Crystal; Symmetry; Functional; Volume [Å³ per atom]
sodium lutetium oxide (NaLuO2); P63/mmc; PET-MAD-S 1.6 (machine-learned potential); 13.2
HfPtCu2; P4/mmm; BEEF-vdW; 15.7
CsNbTeO6; P312; r2SCAN; 18.3
InAl5N4P2; P3m1; PET-MAD-S 1.6 (machine-learned potential); 13.9